Mg₂Ga₅ in #12; r2SCAN; ε_2^inter(0.5 eV) 178; ε_2^inter(0.75 eV) 130; ε_2^inter(1 eV) 90; ε_2^inter(1.25 eV) 65; ε_2^inter(1.5 eV) 50; ε_2^inter(2 eV) 26
K₂CoBr₂Cl₄ in #12; r2SCAN+U+rVV10; ε_2^inter(3 eV) 3.6; ε_2^inter(5 eV) 1.2
LaTiSb₂ in #129; r2SCAN+rVV10; volume 26.6 Å^3/atom
CaTi₂Al₂₀ in #227; r2SCAN; ε_2^inter(3 eV) 17; ε_2^inter(5 eV) 6.6
CaLa2NbO6 in R-3; r2SCAN; magnetic polarization J 0.082 T
bustamite-type CaFeSi₂O₆; HSE06; largest sphere-integrated Fe moment magnitude 3.52 μ_B
Ba₂ZnSnS₅ in #36; r2SCAN+rVV10; C44 19.3 GPa; C55 34.1 GPa; C66 29.3 GPa
La₃AgIn₃Ge₂ in #189; r2SCAN; occupation n_4p per Ge atom 2.8; centre of gravity of the occupied Ge 4p states with respect to the Fermi energy -2.32 eV
Sr₆P₃O₂ in #139; r2SCAN+rVV10; free-carrier plasma energy without interband screening 1.45 eV; smallest principal value of unscreened ħω_p 0.54 eV; lowest bulk plasmon energy 0.95 eV; transparency window width above the plasmon energy 1.47 eV; solar absorptance of an opaque sample 78 %; visible transmittance T_vis at a film thickness of 10 nm 89 %
Ag2Au6Sn in C2/m; r2SCAN; formation energy -0.03 eV/atom
Li3SrTcN3 in R-3; r2SCAN; occupation n_4d per Tc atom 5.3; occupied Tc 4d band center relative to the valence band maximum -4.38 eV; occupation n_2p per N atom 4.5; occupied N 2p band center relative to the valence band maximum -3.47 eV
Y₃Pd₂Ag in #65; r2SCAN; mean Bader atomic volume of yttrium 16.0 Å^3; mean Bader atomic volume of palladium 28.6 Å^3; mean Bader atomic volume of silver 27.9 Å^3